Calculated properties

r2SCAN run on N_i near the SiO2/Si3N4 interface, 1.1 Å into the amorphous SiO2 from interface 2, bonded to 1 N + 1 Si at charge +1, bonded to 3 Si at charge -3 (remark: one site in one model; includes a wider rearrangement of the stack; the defect moves or rebonds away from this site; not converged with the cell's size; an unsure charge correction; the same calculation in HSE06 missed its lab check) finished: thermodynamic charge-state transition energy (-1/-3) measured from the valence band top of amorphous Si3N4 = 2.05 eV